First-principles data

ωB97M-V/C-PCM//B3LYP-D4 predicts that the cleavage of the W–O bond by HF in water for the WO2(OH)-OWO2OH cluster model of WO3 (1 M etchant, 6 extra explicit solvent waters, competing path to the lowest found, bond from metal to incoming group forms first) (remark: this method missed its lab check; the vibrations don't confirm a saddle; the metal has fewer neighbors than in many solids, so may react far more easily than its film; the metal may hold too few waters; ωB97M-V's barriers on metals are below measured ones; forms with a further bridge, which can be much lower, were left out) has a Gibbs free energy barrier at 25 °C (largest rise from the reactants or any preceding minimum) of 74.4 kJ mol⁻¹.
ωB97M-V/SMD//B3LYP-D4 predicts that hydrolytic cleavage of the silicon–oxygen bond of the SiO2 model compound Si(OSiH3)3-OH facilitated by aqueous H2SO4 (3 extra explicit H2O, [preassociated etchant] = 1 M, associative mechanism) (remark: this method missed its lab check) has a Gibbs free energy barrier at 25 °C (largest rise from the reactants or any preceding minimum) of 72.7 kJ mol⁻¹ and a decadic logarithm of the Eyring–Polanyi rate per bond in s⁻¹ at 25 °C with the pre-formed etchant complex at 1 mol dm⁻³ of 0.1.
r2SCAN predicts that substitutional beryllium in Ti in P63/mmc (remark: not checked against measurements) has a solution energy of Be relative to bulk Be of 0.30 eV.
PBEsol at r2SCAN's lattice gives sulfur substituting for nitrogen in α-GaN (charge +1, C3v symmetry, local vibrational mode: the highest of 2, in a phonon gap) (remark: its lab check passed, but had no case like this) a harmonic frequency of 393 cm⁻¹.
r2SCAN on HSE06 geometries predicts that a defect pair of sulfur substituting for nitrogen and hydrogen at an interstitial site in c-BN (charge +1, spin 1/2, about Cs symmetry, nucleus: N with 4 B at 1.52 to 1.58 Å, 3.92 Å from the atom with the most spin) (remark: this charge is never the stable one) has a ¹⁴N nuclear quadrupole coupling constant of -0.53 MHz and an atomic spin population (Voronoi partitioning) of 0.014 electrons.
PBE0-D3(BJ)/SMD//B3LYP-D4 gives Si-Cl scission by OH⁻ (aq., Si(SiH3)3-Cl cluster for post-halogen-etch Si) (1 additional explicit water molecule(s), etchant 1 mol/L, direct mechanism without adduct) (remark: this method missed its lab check; rough, as its top isn't a saddle; with so few waters the barrier may be far off) a Gibbs free energy barrier at 25 °C (largest rise from the reactants or any preceding minimum) of 33.4 kJ mol⁻¹ and a lg(k/s⁻¹) per bond from Eyring theory at 25 °C and c(etchant) = 1 mol/L of 6.9.
RPBE//rev-vdW-DF2 predicts that the elementary step AlH(CH3)2I* → AlH(CH3)2* + I* on the Al/Cu-terminated η2-CuAl(001) surface, with cell axes ordered b < c < a has a transition-state energy relative to the adsorbed reactant of 0.47 eV.
r2SCAN+rVV10//rev-vdW-DF2 predicts that the cyclic fragment cyclo[CH2CH2CHCHCH] adsorbed at the Al/Cu-terminated (101) facet of θ-CuAl2 (remark: the same calculation in rev-vdW-DF2 missed its lab check) has a formation energy referenced to gas-phase CH4 and H2 of 5.20 eV.
LAK with a full core hole on r2SCAN geometries predicts that an O atom (neighbours In at 2.06 Å (which has 5 O), In at 2.11 Å (5 O), In at 2.14 Å (6 O)) in a-In-Ga-O (cation ratio In:Ga = 1:1) (quenched structure 8, no defects, broadening of 1 eV, energy axis shifted so the ZnO peak matches experiment) (remark: such values missed their lab check; a learned potential made the glass) has an O K-edge absorption onset at a cross section of 0.25 Mb of 531.22 eV, an O K-edge absorption centroid position in the 528–548 eV window of 538.18 eV, an E_peak (O K-edge XAS, peak 1 of 3) of 532.8 eV, an energy position of oxygen K-edge XANES peak 2 of 3 of 536.0 eV and a position of the 3rd of 3 oxygen K-edge X-ray absorption peaks of 538.1 eV.
RPBE + dilute-defect thermodynamics predicts that ReAl6 in Cmcm (Re excess of 0.2 at.%) (remark: the same calculation in r2SCAN missed its lab check on diffusion in compounds; a lower path may exist; may depend on the cell's size) has a Q_eff for a-axis diffusion via divacancies at 300 °C, E_f + E_m of 6.45 eV.
r2SCAN predicts that an O atom (bonded to 3 In; 3.43 Å from the defect) at an O vacancy (charge +2; the missing O was bonded to 3 In; nearest metals In at 2.2 Å, In at 2.3 Å, In at 2.4 Å, In at 3.1 Å and In at 3.2 Å) in amorphous form of In2O3 (remark: not checked against measurements; a learned potential made the glass; without the cell's charged background, about 0.2 eV higher per unit of positive charge; with the core hole its sign may differ) has an O 1s BE shift (initial state only) vs. mean O BE of the defect-free film of -0.26 eV and an initial-state O 1s core-level binding energy shift relative to the same atom in the defect-free structure of 0.15 eV.
r2SCAN on HSE06 geometries gives a defect pair of niobium substituting for zirconium and an oxygen monovacancy in monoclinic ZrO2 in P21/c (charge -1, spin 1, on the O site with 4 Zr at a mean 2.21 Å, about C1 symmetry, nucleus: Zr with 6 O at 2.01 to 2.32 Å, 3.3 Å from the atom with the most spin) (remark: not checked against measurements) a ⁹¹Zr quadrupole coupling constant C_Q of -25.7 MHz.
LDA + Landauer transport predicts that Mn at the Σ3 (111)[1-10] symmetric tilt grain boundary (coherent twin) in fcc Ir (substituting for Ir, 3.12 solute atoms per nm²) (remark: the same calculation in r2SCAN missed its lab check on pure metals' clean boundaries; what a magnetic solute adds depends strongly on the functional; may not be converged) has a spin-up resistance-area product of 0.308 fΩ m² and a RA_↓ of 0.615 fΩ m².
HISS predicts that a defect pair of titanium substituting for hafnium and an oxygen monovacancy in monoclinic HfO2 in P21/c (O site in a shell of 3 Hf, mean radius 2.08 Å, charge states +2 and +1 with net moments of 0 μB and 1 μB respectively) (remark: the host also self-traps holes; such values missed their lab check) has a vertical optical emission energy, defect to valence band, charge +1 before capture of 2.13 eV and a vertical photoionization energy for hole emission from charge state +2 of 4.45 eV.
ωB97M-V/SMD//B3LYP-D4 predicts that rupture of the silicon–oxygen bond of the low-k organosilicate model compound Si(CH3)(OH)2-OSiH3 by H3PO4 in an aqueous medium (no added explicit waters, c(etchant) = 1 mol dm⁻³, adduct-free direct pathway) (remark: this method missed its lab check; the change with temperature is unreliable) has a Gibbs free energy barrier at 80 °C (largest rise from the reactants or any preceding minimum) of 109.5 kJ mol⁻¹, a lg(k/s⁻¹) per bond from Eyring theory at 80 °C and c(etchant) = 1 mol/L of -3.3, a Gibbs free energy barrier at 160 °C (largest rise from the reactants or any preceding minimum) of 124.7 kJ mol⁻¹ and a lg(k/s⁻¹) per bond from Eyring theory at 160 °C and c(etchant) = 1 mol/L of -2.1.
r2SCAN predicts that an O atom (bonded to 3 Ga; 3.48 Å from the defect) at an O vacancy with two H 3.4 and 5.8 Å away (charge +2; as one H on metal and a hydroxyl; the missing O was bonded to 2 Ga and 1 Zn; the metals nearest to the vacant site are Ga at 1.7 Å, Ga at 2.0 Å, Zn at 2.2 Å, Ga at 3.3 Å and Zn at 3.4 Å) in a-Ga-Zn-O (cation ratio Ga:Zn = 2:1) (remark: not checked against measurements; a learned potential made the glass; includes a lasting rearrangement of the glass; without the cell's charged background, about 0.2 eV higher per unit of positive charge; with the core hole its sign may differ) has an O 1s BE shift (initial state only) vs. mean O BE of the defect-free film of 0.23 eV and an initial-state O 1s core-level binding energy shift relative to the same atom in the defect-free structure of 0.05 eV.
PW6B95-D3(BJ)//ωB97X-D3(BJ) predicts that the gas-phase reaction Rh[MeC(NMe)2](CO)2 + O → Rh(CH3NC(CH2)NCH3)(CO)2 + OH (Me-amd: N,N'-dimethylacetamidinate) (remark: the same calculation in ωB97M-V missed its lab check on activation energies; the saddle lies below the separated products) has a ΔH‡ (298 K, triplet path, vs. separated reactants) of -36.1 kJ mol⁻¹.
r2SCAN predicts that a suspended 1.49 nm diameter [10-10]-oriented nanowire of WC in P-6m2 (W42C42 per period, 84 atoms in total) has a fractional coordination loss 1 − ⟨Z⟩/Z_bulk of the ideal cut (neighbors within 2.64 Å) of 15 % and a fraction of undercoordinated atoms in the ideal bulk-cut structure of 45 %.
r2SCAN+rVV10 predicts that one W adatom on 0.25 ML S/Cu(100) (remark: not checked against measurements; the adatom is metastable, as it's lower once it enters or rearranges the surface; it may sink or react before it hops; the added element's arrangement is assumed) has a lowest hopping diffusion barrier of 1.126 eV.
PBEsol ΔSCF on r2SCAN+rVV10 geometries predicts that a surface Al atom (bonded to 8 Al, and to C of the adsorbate; 0.3 Å above the adsorbate-free surface's top heavy atom) beside intact adsorbed hexafluorobutadiene on uncovered (111) face of aluminum (adsorbed at an areal density of 0.91/nm²) (remark: its lab check passed, but had no case like this; at best metastable, as a reacted form is lower) has an Al 2p3/2 BE (vs. E_F, one-point calibration to experiment) of 72.59 eV and an Al 2p3/2 binding energy shift relative to the substrate peak of -0.05 eV.
r2SCAN-D4/SMD//B3LYP-D4 predicts that the cleavage of the Si–N bond in the cluster model Si(SiH3)3–NHSiH3 of silicon-rich nitride by HF in water (microsolvated by 3 extra waters, 1 mol/L etchant, associative route) (remark: this method missed its lab check; no saddle was found, so a constrained structure stands in for it) has a Gibbs energy at 25 °C of the second transition state, where the silicon–nitrogen bond breaks, referenced to infinitely separated reactants of 15.5 kJ mol⁻¹.
harmonic transition-state theory on RPBE//rev-vdW-DF2 predicts that the reaction HCOOH* → HCO* + OH* on Mo(110) precovered with 7.1 CO per nm² (1.12 nm² cell) has a log10 of the rate constant of the forward reaction in s⁻¹ at 200 °C of 11.5, a log10 of the rate constant of the forward reaction in s⁻¹ at 300 °C of 11.9 and a log10 of the rate constant of the forward reaction in s⁻¹ at 400 °C of 12.1.
r2SCAN+rVV10 gives the band of the symmetric Ge-Si stretch of SiH2 bonded to two Ge (one mode per cell) at the reacting site before the step SiH2* → SiH* + H* (bridging neighbouring atoms of two dimers in one row (Ge and Ge)) on 2×1 Si(001) surface (clean except at the reaction site) (lateral cell size 2.4 nm²) (remark: less sure, as it couples to atoms that were held) a harmonic vibrational frequency of 316 cm⁻¹ and a vibrational wavenumber in the harmonic approximation with hydrogen exchanged for deuterium of 306 cm⁻¹.
PBEsol + non-self-consistent spin-orbit coupling on rescaled r2SCAN geometries gives a free-standing 3.15 nm thick (100) film of PtAl2 in Fm-3m (21 atomic layers, both faces Al-terminated) a N(E_F) of 0.370 states/(eV atom).
r2SCAN predicts that Ti on In's site in zinc-blende InP in F-43m (charge +1, atom: P with 1 Ti at 2.40 Å and 3 In at 2.61 Å, 2.4 Å from the defect) has a net Bader charge on P in the ground state of -0.98 e and a defect-induced change in the Bader charge on phosphorus of -0.16 e.
r2SCAN ΔSCF on r2SCAN+rVV10 geometries predicts that an N atom (in a molecule with no bond to the surface; bonded to 2 H and C; accepting an H bond from O, donating an H bond to O) of intact adsorbed tBuNH2 on silanol-terminated SiO2 (α-cristobalite, (101) face) with 4.9 single ≡Si–OH sites per nm² (adsorbed at an areal density of 0.61/nm²) (remark: not checked against measurements) has a core-level N 1s binding-energy shift (relative to N bonded to 2 H and C in gaseous tBuNH2) of 0.48 eV, an initial-state part of the N 1s shift (relative to N bonded to 2 H and C in gaseous tBuNH2) of 1.43 eV and a final-state (screening) part of the N 1s shift (relative to N bonded to 2 H and C in gaseous tBuNH2) of -0.95 eV.
HSE06 (partly with r2SCAN force constants) + T-matrix and Boltzmann transport gives calcium substituting for carbon in 4H-SiC in P63mc (4H polytype, off-center Ca on the hexagonal C site, charge state +2, free-carrier scattering neglected, directionally averaged) (remark: the same calculation in r2SCAN missed its lab check on dopants that give free carriers; the defect's scattering is probably a little low; may not be converged in the phonon mesh; rough, as its electronic state depends on the k-points) a defect concentration n_d that lowers κ_L by 10% at 300 K of 1.4e+18 cm⁻³ and a defect concentration n_d that lowers κ_L by 50% at 300 K of 2.8e+19 cm⁻³.
r2SCAN gives an O atom (bonded to 4 In; 2.88 Å from the defect) at an O vacancy holding two H (charge 0; as two H on metals; the missing O was bonded to 3 In; nearest metals In at 1.8 Å, In at 2.3 Å, In at 2.4 Å, In at 3.1 Å and In at 3.3 Å) in a-In-Zn-O (cation ratio In:Zn = 5:1) (remark: such values missed their lab check; a learned potential made the glass) an oxygen-17 quadrupolar coupling C_Q of 2.07 MHz and a η (EFG) of 0.54.
ωB97M-V without VV10//ωB97X-D3(BJ) predicts that gaseous Sc(iPr)Cl2 (name: dichloro(isopropyl)scandium) (remark: not checked against measurements) has an orientationally averaged static electronic polarizability of 14.9 Å3.
r2SCAN+rVV10//rev-vdW-DF2 gives the reaction Rh(CH2CHCH2)(CO)2* → Rh(CO)2* + CH2CHCH2* on Si-terminated MnP-type RhSi(011) (axes b < a < c) precovered with 3.8 CH2CHCH2 per nm² (simulation cell of 1.58 nm² in the surface plane) (remark: the same calculation in rev-vdW-DF2 missed its lab check on clean surfaces' barriers; the layer has a lower arrangement that the search missed; the saddle has no imaginary mode on a rigid slab; the surface itself rearranges; any barrier to entering the layer is left out) a TS energy vs. gas-phase reactant of -1.61 eV.
RPBE ΔSCF on r2SCAN+rVV10 geometries predicts that a C atom (in C2H6In; bonded to 3 H and In; one of 2 alike) of the adsorbed product of the step O-H* + InMe3 → O-InMe2* + CH4 on TiN(111) with a mixed O/OH termination (O:OH = 2:1) filling all sites of the next N layer (adsorbed at an areal density of 1.08/nm²) (remark: not checked against measurements; an idealized termination; the product may have lower forms; the hole is probably overscreened in this small cell) has an E_B(C 1s) + Φ(adsorbate-free surface) − E_B(C 1s, C bonded to 3 H and In in gas-phase InMe3) of -1.58 eV.
r2SCAN gives a Ga atom (bonded to 4 O; 2.38 Å from the defect) at interstitial H (charge -1; as H on metal; nearest metals Ga at 1.7 Å, Zn at 1.7 Å, Ga at 2.4 Å, In at 2.9 Å and In at 2.9 Å) in amorphous phase of In-Ga-Zn-O with 3:2:1 cation stoichiometry (remark: not checked against measurements; a learned potential made the glass; usually not the lowest form at this charge; without the cell's charged background, about 0.2 eV higher per unit of positive charge; with the core hole its sign may differ) a Ga 1s BE shift (initial state only) vs. mean Ga BE of the defect-free film of -0.07 eV and an initial-state Ga 1s core-level binding energy shift relative to the same atom in the defect-free structure of -0.19 eV.